DFT results

KGaPo2 in I4/mcm was studied in DFT (PBEsol) (remark: doubtful: the gap is so narrow that the bands may be crossed or inverted), where its calculated energy band gap equals 0.13 eV.
A (100) slab of Au3Ag in I4/mmm (film thickness 4.1 Å) was studied in HSE06 hybrid DFT, where its calculated energy band gap equals 0.00 eV.
TiTa4Mo5 in P4/mmm was studied in HSE03, where its calculated energy band gap equals 0.00 eV.
The (100) surface of KNaCdSnS4 in I-4 (7.0 Å film) was studied in HSE06 hybrid DFT, where its calculated energy band gap equals 3.11 eV.